Calculated properties

Q: What does r2SCAN give for the Ba2GaO2Pd(112) surface (P4/nmm, no. 129)?
A: The surface energy is 0.69 J/m2.

Q: What does r2SCAN give for the (101) surface of Cu6Au3Ge (P21/m)?
A: The surface energy is 1.04 J/m2.